Calculations on the loss of one Br atom from adsorbed Hf(NH)Br<sub>3</sub> to the Hf/N-terminated HfN(100) surface, leaving Hf(NH)Br<sub>2</sub>* and Br* with RPBE//rev-vdW-DF2 (remark: this method puts whole depositions too far uphill) yield an energy of reaction with all species adsorbed separately of 0.40 eV.

With r2SCAN+rVV10, we obtain for the etch step (*Si)3Si(OH) + HBr(g) → (*Si)2SiBr(OH) + *SiH (HBr breaking the Si-Si back bond) on Si(111), with one OH on each top Si atom (1.15 nm² cell) (remark: not checked against measurements) a product energy relative to the separated reactants of -0.42 eV.

With rev-vdW-DF2//r2SCAN+rVV10, we obtain for the etch step (*Ge)GeF3 + H(g) → *Ge• + GeHF3(g) (H• breaking the last Ge-Ge back bond; once the site has reacted with 2 F2) on Si0.5Ge0.5(100)-(2×1), with one F on each dimer atom (1.22 nm² cell) (remark: not checked against measurements; its electronic state is in doubt; one random arrangement of the alloy) a ΔE<sub>rxn</sub> (separated reactants → adsorbed products, before desorption) of -1.90 eV and a reaction energy of the product desorption step of 0.51 eV.

Calculations on the reaction Si-O + HBr → Si-Br + H-O of one molecule with one Si-O bond in BPSG dielectric containing three boron and two phosphorus atoms per 14 silicon atoms (represented by Si<sub>28</sub>B<sub>6</sub>P<sub>4</sub>O<sub>75</sub>) (one site selected for low TS energy, d(Si–O) = 1.62 Å, ∠Si–O–B = 123°, attacked Si with 4 O neighbors, leaving O with 1 B and 1 Si) with r2SCAN+rVV10 (remark: this method missed its lab check on reaction energies; the glass is a bond-switching model; other bonds change too) yield an energy of reaction from the separated gas molecule and glass, negative when energetically favored of 0.54 eV.

Calculations on cyclo[CH<sub>2</sub>CH<sub>2</sub>CH<sub>2</sub>CH<sub>2</sub>CH<sub>2</sub>CH<sub>2</sub>CHCH]* + * → cyclo[CH<sub>2</sub>CH<sub>2</sub>CH<sub>2</sub>CHCH<sub>2</sub>CH<sub>2</sub>CHCH]* + H* over Ir(100) with r2SCAN+rVV10//rev-vdW-DF2 (remark: not checked against measurements) yield an energy of reaction with all species adsorbed separately of -0.37 eV.

With rev-vdW-DF2, we obtain for the reaction CH3N(C)CH2CH(CH3)O* → CH3N(C)CH2C(CH3)O* + H* on Ni(111) (remark: not checked against measurements) an energy of reaction with all species adsorbed separately of 0.34 eV.

With RPBE//rev-vdW-DF2, we obtain for the reaction CH3CH2OH* → CH2CH2OH* + H* on Rh(111) precovered with 1.9 (EtCp) per nm² (1.57 nm² cell) (remark: not checked against measurements) an energy of reaction with all species adsorbed separately of 0.33 eV.

Calculations on the reaction SiH2Cl2* → SiHCl2* + H* on Ni/Si-terminated NiSi(111) precovered with 1.9 (Cp) per nm² (1.54 nm² cell) with r2SCAN+rVV10//rev-vdW-DF2 (remark: not checked against measurements; an adsorbed state may be short-lived) yield an energy of reaction with all species adsorbed separately of -1.54 eV.

With RPBE//rev-vdW-DF2, we obtain for SiH<sub>2</sub>I<sub>2</sub>* → SiH<sub>2</sub>I* + I* on CoSi(100) (Co/Si-terminated) with 1.3 nm⁻² of preadsorbed N,N'-diisopropylacetamidinate (1.56 nm² cell, iPr-amd: N,N'-diisopropylacetamidinate) (remark: not checked against measurements) an energy of reaction with all species adsorbed separately of -0.95 eV.

Calculations on the reaction Al(C2H5)(MeCp)* → Al(MeCp)* + C2H5* on Al-terminated D023-ZrAl3(110) with r2SCAN+rVV10//rev-vdW-DF2 (remark: this method puts whole depositions too far uphill) yield an energy of reaction with all species adsorbed separately of -0.15 eV.

Calculations on the reaction O-Si(NCO)3* + NH3 → O-Si(NCO)2(NH2)* + HNCO (co-reactant's ligand exchange; following O-H* + Si(NCO)4 → O-Si(NCO)3* + HNCO; the grafted Si is bonded to one O of the surface) on α-cristobalite SiO2(101) with 4.9 single silanols per nm² (1.63 nm² cell) with r2SCAN+rVV10 (remark: not checked against measurements; other bonds change too; the reference surface relaxed to a lower form) yield a reaction energy from separated reactants to separated products of 0.37 eV, an energy of the adsorbed products relative to the separated reactants, prior to desorption of -0.31 eV and an energy cost of releasing the product molecule from the surface into the gas phase of 0.68 eV.

With r2SCAN on r2SCAN+rVV10 geometries, we obtain for the reaction Ga-O + CH3OH → Ga-OCH3 + H-O of one molecule with one Ga-O bond in InGaZnO<sub>4</sub> with an amorphous structure (averaged over 3 representative bonds) (remark: the same calculation in r2SCAN+rVV10 missed its lab check on reaction energies; a learned potential made the glass; the search is unsure in glasses with a metal; many such bonds gave no path; at some sites the attacked bond doesn't fully break; at some sites it includes a lasting rearrangement of the glass) an energy of reaction from the separated gas molecule and glass, negative when energetically favored of 2.24 eV.